Simulation summary

When Zr2PTe (space group R3m) is calculated with r²SCAN, the states at the Fermi level per eV per atom of its element (Zr 4d) is 0.87, the states at the Fermi level per eV per atom of its element (P 3p) is 0.072, the states at the Fermi level per eV per atom of its element (Te 5s) is 0.021 and the states at the Fermi level per eV per atom of its element (Te 5p) is 0.12.